DFT results

1. 4H-SiC, Sc substitutional on C (Sc_C), on the 2b site with 4 Si neighbours at a mean 1.88 Å: DD-RSH-CAM (remark: less sure for a partly filled d or f shell; a lower state may be missing; a charge may not be stable; this method missed its lab check) transition level above valence band (+1/0) 2.89 eV, transition level below conduction band (+1/0) 0.45 eV, transition level above valence band (0/-1) 3.02 eV, transition level below conduction band (0/-1) 0.31 eV [expt.: SiC (6H, P63mc): defect level above the valence band = 0.55 eV (for Sc, acceptor, thermal ionisation energy, one of two values, Hall or admittance spectroscopy)]
2. Cl on S's site beside Cl on S's site in the same plane in free-standing monolayer 2H-WS2: HSE06 (remark: such values missed their lab check) transition level above valence band (+2/+1) 0.38 eV, transition level below conduction band (+2/+1) 1.98 eV, transition level relative to the vacuum level (+2/+1) -5.73 eV, transition level above valence band (+1/0) 1.39 eV, transition level below conduction band (+1/0) 0.98 eV, transition level relative to the vacuum level (+1/0) -4.73 eV
3. 2H-MoS2, Ru interstitial defect (Ru_i): DD-RSH-CAM (remark: a lower state may be missing; less sure for a partly filled d or f shell; this method missed its lab check) transition level above valence band (0/-1) 0.92 eV, transition level below conduction band (0/-1) 0.55 eV
4. monoclinic ZrO2 (P21/c, No. 14), F-Si pair (F_O–Si_Zr), in its lowest form at each charge: HSE06 (remark: its two charges lie on unlike sites or axes; not checked against measurements) transition level above valence band (+1/-1) 4.75 eV, pressure coefficient of the transition level's height above the valence band (+1/-1) 32 meV/GPa, pressure coefficient of the transition level's depth below the conduction band (+1/-1) -36 meV/GPa